Simulation summary

## B dissolved in Pt at 550 K
r2SCAN meta-GGA results
strongest segregation energy: -1.16 eV
volume change per solute atom: 9.26 Å^3